* tetragonal Zr2SiAsTe2 in P-4m2, no. 115, +2.25% (001) biaxial strain: DFT (LDA) lowest optical phonon at the zone centre (negative if imaginary) 73.74 cm⁻¹